Calculated properties

compound; space group; system; functional; result
orthorhombic Fe6CoNi3; #38; -; SOGGA; "density of states within about 0.4 eV of the Fermi energy 1.161 states/eV per atom; spin polarisation in the vicinity of the Fermi level -0.35 %; maximum local spin moment 2.437 μ_B"
monoclinic Pb5SeTe4; #12; (010)-plane biaxial strain: +2%; HSE06; "calculated minimum direct energy gap 1.109 eV; energy difference ΔE with respect to the unstrained lattice 6.696 meV per atom; mean in-plane stress σ∥ (positive = tensile) 1.559 GPa"